Calculated properties

crystal	space group	case	method	remark	result
orthorhombic CoSe2	Pnnm	dilute Cu solute	r2SCAN	it replaces Co; with a chemical potential of -1.01 eV for the replaced atom	ΔH_sol (elemental solute reference) -0.19 eV
B3 Ru2	No. 194	isolated Si solute atom	r2SCAN	it replaces B; with a chemical potential of -0.36 eV for the replaced atom	ΔH_sol (elemental solute reference) 0.62 eV
D019 Mn3Ga	No. 194	isolated Hf solute atom	r2SCAN	it replaces Mn; with a chemical potential of -0.08 eV for the replaced atom	ΔH_sol (elemental solute reference) 0.10 eV
Pb3 S1 Zr5	No. 193	dilute N-for-S substitution (N_{S})	r2SCAN	with a chemical potential of -3.92 eV for the replaced atom	ΔH_sol (elemental solute reference) -3.43 eV
ThRu2Si2	I4/mmm	dilute Sr solute	r2SCAN	it replaces Th; with a chemical potential of -2.32 eV for the replaced atom	ΔH_sol (elemental solute reference) -0.86 eV
CoRu	Pmma	dilute Cu solute	r2SCAN	it replaces Co; with a chemical potential of 0.0 eV for the replaced atom	ΔH_sol (elemental solute reference) 0.36 eV
D8m Mo5Si3	-	isolated Nb solute atom	r2SCAN	it replaces Mo; with a chemical potential of -0.31 eV for the replaced atom	ΔH_sol (elemental solute reference) -0.90 eV
Ce3 In1	No. 221	isolated Sr solute atom	r2SCAN	it replaces Ce; with a chemical potential of -0.15 eV for the replaced atom	ΔH_sol (elemental solute reference) 0.62 eV
alpha-Ti	-	isolated Nb solute atom	r2SCAN	it replaces Ti	ΔH_sol (elemental solute reference) 0.35 eV; dissolution energy at saturation 0.35 eV; volume change 1.2 Å³ per solute atom; maximum binding energy between the solute and a neighbouring vacancy 0.11 eV
TiCuGe	Pnma	dilute As solute	r2SCAN	it replaces Ge; with a chemical potential of -0.27 eV for the replaced atom	ΔH_sol (elemental solute reference) -0.59 eV
Ca1 O3 Ru1	No. 62	isolated Ir solute atom	r2SCAN	it replaces Ru; with a chemical potential of -1.4 eV for the replaced atom	ΔH_sol (elemental solute reference) -0.36 eV
B4 Mn1	No. 58	isolated Te solute atom	r2SCAN	it replaces B; with a chemical potential of -0.09 eV for the replaced atom	ΔH_sol (elemental solute reference) 8.83 eV
WC-type MoN	-	isolated Si solute atom	r2SCAN	it replaces N; with a chemical potential of -1.09 eV for the replaced atom	ΔH_sol (elemental solute reference) 1.14 eV
RuB2	Pmmn	dilute O solute on B's site	r2SCAN	with a chemical potential of -0.09 eV for the replaced atom	ΔH_sol (elemental solute reference) 0.71 eV
As3 In4 Sb1	No. 215	isolated La solute atom	r2SCAN+rVV10	it replaces In; with a chemical potential of -0.4 eV for the replaced atom	ΔH_sol (elemental solute reference) -1.58 eV
Cu6 O8 Y1	No. 225	isolated Mo solute atom	r2SCAN	it replaces Y; with a chemical potential of -8.09 eV for the replaced atom	ΔH_sol (elemental solute reference) -4.26 eV